At the one-shot HSE06 on r2SCAN+rVV10 orbitals and geometries level, a free-standing (-101) film of 3 cation layers cut from monoclinic (P21/c) Hf0.5Zr0.5O2 (Hf and Zr in alternate planes, bare) (remark: not checked against measurements; the film left that phase as it relaxed, and what it became depends on the search) shows a slab energy in excess of the bulk crystal divided by the total area of both surfaces of 1.228 J m⁻² and an E_rel (reference: bulk monoclinic P21/c) of 895.0 meV per cation. According to HSE06 on r2SCAN+rVV10 geometries, a free-standing (001) slab of polar orthorhombic (Pca21) HfO2 with 3 cation layers (polar axis: c, adsorbates: none) (remark: not checked against measurements; includes the effect of the field from its faces' net charge; it may have no barrier to the lower form; only metastable) has a slab energy in excess of the bulk crystal divided by the total area of both surfaces of 2.269 J m⁻² and an E_rel (reference: bulk monoclinic P21/c) of 1309.5 meV per cation. At the r2SCAN+rVV10 level, a free-standing (011) slab of polar orthorhombic (Pca21) ZrO2 with 8 cation layers (clean slab at +1.5% equibiaxial strain, polar axis along [001], surfaces named for the initial (as-cut) polarization direction) (remark: not checked against measurements; the film left that phase as it relaxed, and what it became depends on the search) shows a surface excess energy per unit area, averaged over both sides and referenced to the equally strained crystal of 1.578 J m⁻², an energy difference ΔE relative to the undeformed monoclinic (P21/c) bulk crystal of 530.8 meV per cation and a ΔE_vac (P+ surface minus P− surface) of 0.01 eV. According to PBEsol on r2SCAN+rVV10 geometries, a wurtzite AlN (0001) slab model (space group P63mc, 4 cation layers, no substrate) (bare, faces named by its polarization as cut) (remark: not checked against measurements; the film left that phase as it relaxed, and what it became depends on the search) has a slab energy in excess of the bulk crystal divided by the total area of both surfaces of 2.252 J m⁻², a formation energy E_f with respect to bulk wurtzite (P63mc) of 585.5 meV per cation and a ΔE_vac (P+ surface minus P− surface) of -0.02 eV. At the r2SCAN+rVV10 level, a free-standing α-PbO2-type (Pbcn) TiO2(100) slab with 2 cation layers (pristine surface, indexed using lattice parameters 4.5, 5.5 and 4.9 Å) (remark: not checked against measurements; the film left that phase as it relaxed, and what it became depends on the search) shows a slab energy in excess of the bulk crystal divided by the total area of both surfaces of 1.592 J m⁻² and a magnitude of the vacuum-level step across the film of 0.00 eV.